Crystal; Case; Functional; Remark; Result
a-InGaZnO (In:Ga:Zn = 4:2:3); "O atom (bonded to 2 In and 2 Ga; 3.37 Å from the defect) at an O vacancy holding one H (charge -1; as H on metal; the missing O was bonded to 2 In and 2 Ga; nearest metals In at 1.5 Å, Zn at 1.7 Å, In at 2.3 Å, Ga at 2.8 Å and Ga at 3.7 Å)"; LAK on r2SCAN geometries; "such values missed their lab check; a learned potential made the glass; metals trap two of the electrons, and in HSE06 such forms are almost never as stable as charge +1"; C_Q (e²qQ/h) of ¹⁷O 2.55 MHz
amorphous InGaZnO4 of low density (5.24 g/cm³); "O atom (bonded to 1 Ga and 2 Zn; 2.68 Å from the defect) at an O vacancy holding one H (charge -1; as H on metal; the missing O was bonded to 1 Ga and 2 Zn; nearest metals Zn at 1.3 Å, Zn at 1.6 Å, Ga at 1.7 Å, In at 3.1 Å and Zn at 3.5 Å)"; LAK on r2SCAN geometries; "such values missed their lab check; a learned potential made the glass; metals trap two of the electrons, and in HSE06 such forms are almost never as stable as charge +1"; C_Q (e²qQ/h) of ¹⁷O 5.02 MHz
a-InGaZnO (In:Ga:Zn = 1:1:2); "O atom (neighbours Zn at 1.83 Å (which has 3 O), Zn at 1.92 Å (4 O), In at 2.10 Å (4 O); 3.96 Å from the defect) at an O vacancy holding one H (charge -1; as H on metal; the missing O was bonded to 3 In and 1 Zn; nearest metals Zn at 1.9 Å, In at 2.2 Å, In at 2.6 Å, In at 3.1 Å and Zn at 3.7 Å)"; HSE06 on r2SCAN geometries; "such values missed their lab check; a learned potential made the glass; metals trap two of the electrons, and in HSE06 such forms are almost never as stable as charge +1; includes a lasting rearrangement of the glass"; "C_Q (e²qQ/h) of ¹⁷O 4.34 MHz; electric-field-gradient (EFG) asymmetry η 0.21"
amorphous In-Ga-Zn oxide (In:Ga:Zn = 10:1:1); O atom (bonded to 3 In at 2.10 to 2.13 Å), defect-free, quenched sample 4; r²SCAN; "such values missed their lab check; a learned potential made the glass"; "C_Q (e²qQ/h) of ¹⁷O 3.34 MHz; electric-field-gradient (EFG) asymmetry η 0.75"
amorphous In-Zn-O with In:Zn = 1:3; "O atom (bonded to 2 In and 2 Zn; 3.23 Å from the defect) at interstitial H (charge -1; as a hydroxyl; nearest metals Zn at 2.4 Å, Zn at 2.4 Å, In at 2.5 Å, In at 2.6 Å and Zn at 3.4 Å)"; HSE06 on r2SCAN geometries; "such values missed their lab check; a learned potential made the glass; it may ionize in a larger cell; metals trap two of the electrons, and in HSE06 such forms are almost never as stable as charge +1"; C_Q (e²qQ/h) of ¹⁷O -1.49 MHz
amorphous In-Zn-O with In:Zn = 1:1; "O atom (bonded to 1 In and 2 Zn; to 1 In and 3 Zn without the defect; 2.75 Å from the defect) at interstitial H (charge -1; as H on metal; nearest metals Zn at 1.6 Å, In at 1.9 Å, Zn at 2.4 Å, Zn at 2.7 Å and In at 2.8 Å)"; LAK on r2SCAN geometries; "such values missed their lab check; a learned potential made the glass; usually not the lowest form at this charge"; C_Q (e²qQ/h) of ¹⁷O -3.64 MHz
a-InGaZnO (In:Ga:Zn = 2:1:1); "O atom (bonded to 2 In and 1 Ga; 3.86 Å from the defect) at interstitial H (charge +1; as a hydroxyl; nearest metals In at 2.4 Å, In at 2.5 Å, Ga at 2.6 Å, In at 2.8 Å and In at 3.0 Å)"; r²SCAN; "such values missed their lab check; a learned potential made the glass"; "C_Q (e²qQ/h) of ¹⁷O 4.56 MHz; electric-field-gradient (EFG) asymmetry η 0.54"
a-InGaZnO (In:Ga:Zn = 1:4:1); "O atom (bonded to 2 Ga and 1 Zn; 2.68 Å from the defect) at an O vacancy holding one H (charge +1; as H on metal; the missing O was bonded to 1 In and 2 Ga; nearest metals Zn at 2.0 Å, In at 2.3 Å, Ga at 2.7 Å, Ga at 3.1 Å and Ga at 3.4 Å)"; LAK on r2SCAN geometries; "such values missed their lab check; a learned potential made the glass; includes a lasting rearrangement of the glass"; C_Q (e²qQ/h) of ¹⁷O 5.91 MHz
a-InGaZnO (In:Ga:Zn = 2:2:1); "O atom (bonded to 1 In and 2 Ga; 2.55 Å from the defect) at interstitial H (charge -1; as H on metal; nearest metals Ga at 1.8 Å, Zn at 1.9 Å, In at 2.0 Å, Ga at 3.3 Å and Zn at 3.7 Å)"; LAK on r2SCAN geometries; "such values missed their lab check; a learned potential made the glass; usually not the lowest form at this charge"; C_Q (e²qQ/h) of ¹⁷O 3.34 MHz
a-InGaZnO (In:Ga:Zn = 5:1:3); O atom (bonded to 3 In and 1 Zn at 1.98 to 2.44 Å), quenched, defect-free, sample ID 2; LAK on r2SCAN geometries; "such values missed their lab check; a learned potential made the glass"; C_Q (e²qQ/h) of ¹⁷O 3.47 MHz